Computed values

According to r²SCAN+U, triclinic O24 P6 V4 Zn3 in P-1 has a C45 of -0.7 GPa, a C46 of 1.9 GPa and a C56 of 4.2 GPa.
According to r²SCAN+rVV10, trigonal S1 Sb1 in P-3m1 has a volume-specific absorption cross-section σ_abs/V of a small sphere in H₂O (400–700 nm) of 6.9 μm²/μm³ and a volume-specific absorption cross-section σ_abs/V of a small sphere in H₂O (700–1350 nm) of 2.0 μm²/μm³.
At the r²SCAN+rVV10 level, monoclinic C11H12O2S2 in P21 shows an occupation n_3p per S atom of 2.8 and a VBM-referenced center of mass of the occupied S 3p partial DOS of -4.89 eV.
According to r²SCAN+rVV10, CuAlCOCl4 in P-1 has a Bader partial charge averaged over Cu sites of 0.74 e, a Bader partial charge averaged over Al sites of 2.46 e, a Bader partial charge averaged over C sites of 1.09 e, a Bader partial charge averaged over O sites of -1.17 e and a Bader partial charge averaged over Cl sites of -0.78 e.
According to r2SCAN, the Mössbauer signal from 99Ru nuclei in orthorhombic Ga3 Pd1 Ru2 in Cmmm has a Ru Mössbauer shift δ (w.r.t. Ru metal) of -0.65 mm/s, a Ru quadrupole interaction eQV_zz of -0.08 mm/s, a principal EFG component V_zz at the Ru site of -1.00 ×10²¹ V/m² and a Ru quadrupolar asymmetry parameter η_Q of 0.19.
At the r2SCAN level, tetragonal Cd1 Lu1 Sn1 in I4/mmm shows a V/N of 24 Å^3/atom.
At the r²SCAN+U level, monoclinic As2 Mn1 O8 Sr1 in C2/m shows a site-averaged Mn spin moment (incl. induced contributions) of 3 Bohr magnetons.
According to r2SCAN, orthorhombic Ca3 Pd4 Si4 in Immm has an interband contribution to ε_2 at 0.5 eV of 65, an interband contribution to ε_2 at 0.75 eV of 47, an interband contribution to ε_2 at 1 eV of 30, an interband contribution to ε_2 at 1.25 eV of 26, an interband contribution to ε_2 at 1.5 eV of 17 and an interband contribution to ε_2 at 2 eV of 9.4.
According to r²SCAN+rVV10, monoclinic Ag1 Cl5 Zr1 in C2/c has a ΔE_f of -1.7 eV per atom.
According to r²SCAN+rVV10, monoclinic Cs1 Rb1 S1 Se1 Si1 Te1 in C2/m has a ΔE_f of -1.1 eV per atom.
According to r2SCAN, tetragonal La1 Sn2 Zn2 in I4/mmm has an interband contribution to ε_2 at 0.5 eV of 36, an interband contribution to ε_2 at 0.75 eV of 40, an interband contribution to ε_2 at 1 eV of 24, an interband contribution to ε_2 at 1.25 eV of 27, an interband contribution to ε_2 at 1.5 eV of 37 and an interband contribution to ε_2 at 2 eV of 21.
According to r²SCAN+U+rVV10 shifted to the HSE06 gap, FrNaFe2Cl8 in C2/m has a refractive index for 589 nm light polarised at an angle of 22° to the b-axis of 1.76, a refractive index n at 22° from [100] (λ = 589 nm) of 1.76 and a refractive index n for 589 nm light polarised normal to (001) of 1.79.